formula & symmetry & case & observed & method & remark & result \\
\hline
FeReP & - & (010) thin film, around 8 angstroms thick, outermost iron swapped out for cobalt & - & hybrid DFT (HSE06) & - & WF 5.0 eV \\
PtIn5 & I4/mcm & - & - & PET-OMat-S (machine-learned potential) & - & compression modulus 53 GPa \\
MoW$_4$Ge$_5$Si$_5$ & Cm & neutral Si vacancy ($\mathrm{V_{Si}}$) (site 3 of 5), periodic cell with 30 atoms & - & hybrid DFT (HSE06) & - & density of states N(E) averaged over approximately E$_F$ ± 0.4 eV 0.285 states/eV per atom \\
Fe$_3$W$_2$Si & P6$_3$/mmc & (10-10) facet, 8.1 Å slab & - & hybrid DFT (HSE06) & doubtful & WF 4.6 eV \\
CuCo$_3$ & P4/mmm & - & - & MS-B86bl & doubtful: it includes the strain energy of another functional's geometry & E$_f$ 0.0 eV/atom \\
CdPb$_2$S$_2$Se & P1 & (0 1 0) facet, 8.4 Å slab & - & DFT (r2SCAN) & - & conduction band minimum below the vacuum level 3.6 eV \\
LiAlS2 & I-42d & - & - & revTPSS & doubtful: it includes the strain energy of another functional's geometry & E$_f$ -1.3 eV/atom \\
Mn$_6$CN$_2$ & P-31m & P incorporated on the N sublattice ($\mathrm{P_{N}}$), 1/6 substitution & - & hybrid DFT (HSE06) & doubtful: it includes the strain energy of another functional's geometry & ΔE$_{sub}$ 0.4 eV \\
AuPd$_5$Sr$_8$ & I-4 & neutral Sr vacancy ($\mathrm{V_{Sr}}$) (next to 3 Pd), 28-atom supercell, referenced to the pure elements & - & rev-vdW-DF2 & doubtful: it includes the strain energy of another functional's geometry & formation energy 1.9 eV \\
Be$_2$MgP$_2$ & P-3m1 & (11-20) facet, 7.3 Å slab & - & WC & - & conduction band minimum below the vacuum level 3.6 eV \\
IrFe$_7$ & I4/mmm & - & - & DFT (PBEsol) & - & compression modulus 212 GPa \\
Al$_4$ScY$_3$ & P4/mmm & (1 1 0) facet, 12.4 Å slab & - & mBEEF & - & density of states N(E) averaged over approximately E$_F$ ± 0.2 eV 0.484 states/eV per atom \\
W$_2$VGeSi$_5$ & I4mm & (1 1 0) facet, 9.0 Å slab & - & DFT (r2SCAN) & - & average nearest-neighbour interatomic distance 2.515 Å; film thickness measured between the outermost atomic centers 7.105 Å; separation of the closest pair of atoms 2.457 Å \\
In$_7$TiAs$_5$Sb$_3$ & Cm & two solute atoms far from each other & - & hybrid DFT (HSE06) & - & calculated widest band gap in the vicinity of the Fermi level 0.448 eV; calculated electronic gap between occupied and empty levels 0.448 eV; total spin moment per cell 2 μ_B; maximum local spin moment 0.893 μ_B \\
AlIn$_2$NAs$_2$ & P3m1 & (11-20) facet, 5.9 Å slab & - & HSEsol & - & calculated direct band gap 1.330 eV \\
Ga$_{13}$CN & R3m & - & - & hybrid DFT (HSE06) & - & compression modulus 75 GPa \\
Pt$_2$RhMg$_3$ & P-3m1 & (10-10) facet, 7.6 Å slab & - & DFT (r2SCAN) & - & WF 4.0 eV \\
A15 IrTi$_3$ & - & W incorporated on the Ti sublattice ($\mathrm{W_{Ti}}$), 1/24 substitution & - & DFT (PBEsol) & - & density of states N(E) averaged over approximately E$_F$ ± 0.4 eV 1.231 states/eV per atom \\
CuAgScY & P4mm & (1 1 0) facet, 7.2 Å slab & - & DFT (PBEsol) & - & calculated bandgap energy 0.0 eV \\
Ir$_2$MgO$_6$ & P4$_2$/mnm & (0 0 1) facet, 4.6 Å slab & - & hybrid DFT (HSE06) & doubtful: it includes the strain energy of another functional's geometry & surface energy 3.2 J/m² \\
Al$_9$Co$_2$Sr & P6/mmm & Zn incorporated on the Co sublattice ($\mathrm{Zn_{Co}}$), 1/4 substitution & - & PET-OMat-S (machine-learned potential) & - & ΔE$_{sub}$ 2.5 eV \\
Cu$_2$BaP$_2$ & P4/nmm & (1 0 0) facet, 4.2 Å slab & - & DFT (r2SCAN) & - & average nearest-neighbour interatomic distance 2.475 Å; film thickness measured between the outermost atomic centers 2.896 Å; separation of the closest pair of atoms 2.271 Å \\
TaNb2SiC4 & P3m1 & - & - & hybrid DFT (HSE06) & - & density of states N(E) averaged over approximately E$_F$ ± 0.4 eV 0.342 states/eV per atom \\
Nb$_2$Ti$_2$SrO$_6$ & Cmmm & Cl incorporated on the O sublattice ($\mathrm{Cl_{O}}$) (3-fold site), 1/18 substitution & - & hybrid DFT (HSE06) & doubtful: it includes the strain energy of another functional's geometry & ΔE$_{sub}$ 3.0 eV \\
ilmenite-type nickel titanate & - & - & ordered moment = 2.2 μB (trigonal, for Ni, 4.2 K) & DD-PBE0 & not the ground state & calculated widest band gap in the vicinity of the Fermi level 2.785 eV; calculated electronic gap between occupied and empty levels 2.785 eV; maximum local spin moment 1.649 μ_B \\
Al$_2$Ni$_2$PtCo & P4mm & - & - & DFT (PBEsol) & without LO-TO splitting & highest-frequency Γ mode without LO–TO splitting 338 cm-1 \\
CdHg4Te5 & Imm2 & (100) surface, 9.2 Å film & - & vdW-DF3-opt1 & doubtful: it includes the strain energy of another functional's geometry & surface energy 0.3 J/m² \\
Ag2InBSe4 & I-4 & Bi substituting for Se, 1 in 16 & - & AK13 & doubtful: differences from other cells or methods may come from unequal k-meshes, smearings or other settings & maximum local spin moment 0.391 μ_B \\
AgCd2AlS4 & I-42m & - & - & PET-OMat-S (machine-learned potential) & - & isotropic shear modulus μ (Hill approximation) 18.09 GPa; modulus of elasticity (Hill average) 49.08 GPa; elastic constant C$_{11}$ 72.21 GPa; elastic constant C$_{12}$ 48.82 GPa; elastic constant C$_{13}$ 50.21 GPa; elastic constant C$_{33}$ 69.57 GPa \\
Y$_3$CBi & P4/mbm & (1 0 1) facet, 7.9 Å slab & - & SG4 & - & WF 2.8 eV \\
LaYCu2O4 & P-3m1 & - & - & DFT (r2SCAN) & - & mean atomic volume 17 Å³ per atom \\
Ti2CSn & C2/m & - & - & WC & - & density of states N(E) averaged over approximately E$_F$ ± 0.4 eV 0.639 states/eV per atom \\